At the PBE level, a 2D sheet of Pb1 S2 Se2 Sn3 (remark: doubtful: it includes the strain energy of another functional's geometry) shows a mixing energy relative to isostructural Sn2SSe and Pb2SSe sheets of 4.720 meV/atom.